DFT results

- LiEuSb [Pnma, no. 62], (101) surface, outermost layer Sb, subsurface 2 Eu: r²SCAN+rVV10 specific surface energy 0.85 J/m^2